Simulation summary

Task: estimate the GGA-PBEsol result for RuNiCu5Al (Pmm2, orthorhombic) (P = 4 GPa).
Answer: D(E) averaged from about 0.2 eV below to about 0.2 eV above E_F 0.743 states/eV per atom

Task: estimate the DFT-LDA result for CrRePt6 (P4/mmm, tetragonal).
Answer: D(E) averaged from about 0.2 eV below to about 0.2 eV above E_F 1.028 states/eV per atom, spin polarization near the Fermi level 23.63 % and max. atomic spin moment m_s 2.908 μ_B

Task: estimate the vdW-DF2 result for Y3Ni4Zn2 (C2/m, monoclinic).
Answer: D(E) averaged from about 0.2 eV below to about 0.2 eV above E_F 0.566 states/eV per atom

Q: What does r²SCAN give for FeCo6Pd (Pmm2)?
A: The D(E) averaged from about 0.2 eV below to about 0.2 eV above E_F is 0.822 states/eV per atom, the spin polarization near the Fermi level is -68.37 % and the max. atomic spin moment m_s is 2.931 μ_B.

Q: What does r²SCAN give for Co5Pd3 (R3m, rhombohedral) (P = 5 GPa)?
A: The D(E) averaged from about 0.2 eV below to about 0.2 eV above E_F is 0.818 states/eV per atom, the spin polarization near the Fermi level is -65.37 % and the max. atomic spin moment m_s is 2.139 μ_B.

Q: What does LDA (VWN) give for CaMnO2 (P4/mmm, tetragonal) (remark: not the ground state)?
A: The D(E) averaged from about 0.2 eV below to about 0.2 eV above E_F is 0.358 states/eV per atom, the average Fermi velocity is 2.614 10⁵ m/s, the spin polarization near the Fermi level is -53.65 % and the max. atomic spin moment m_s is 2.972 μ_B.

Q: What does vdW-DF3-opt1 give for PdNiIn2Bi (P3m1, trigonal) (+1.5% isotropic strain within the (10-10) plane)?
A: The D(E) averaged from about 0.2 eV below to about 0.2 eV above E_F is 0.501 states/eV per atom.

Task: estimate the r²SCAN result for InYO2 (Cccm, orthorhombic).
Answer: D(E) averaged from about 0.2 eV below to about 0.2 eV above E_F 0.068 states/eV per atom

Task: estimate the HSE12s result for Pd6Cu2Zn (Fmmm, orthorhombic).
Answer: D(E) averaged from about 0.2 eV below to about 0.2 eV above E_F 0.361 states/eV per atom

Task: estimate the HSE result for Ba4Mg3Cd (P4/mmm, tetragonal).
Answer: D(E) averaged from about 0.2 eV below to about 0.2 eV above E_F 0.775 states/eV per atom, shear modulus (VRH average) 13.13 GPa, polycrystalline Young's modulus (Hill) 31.35 GPa, elastic modulus C11 28.12 GPa, elastic modulus C12 11.86 GPa and elastic modulus C13 11.19 GPa

Q: What does GGA-PBEsol give for Fe6GaGe (P-6m2) (-1% biaxial strain in the (0001) plane)?
A: The D(E) averaged from about 0.2 eV below to about 0.2 eV above E_F is 0.709 states/eV per atom, the spin polarization near the Fermi level is -8.24 %, the max. atomic spin moment m_s is 2.095 μ_B, the E_strained − E_unstrained is 3.084 meV/atom and the ⟨σ_∥⟩ (tension positive) is -4.052 GPa.

Task: estimate the GGA-PBEsol result for NiSi2P3 (Imm2, orthorhombic) (uniaxial strain ε = -1.5% along [001]).
Answer: D(E) averaged from about 0.2 eV below to about 0.2 eV above E_F 0.248 states/eV per atom, E_strained − E_unstrained 1.417 meV/atom and uniaxial stress (tension positive) -1.639 GPa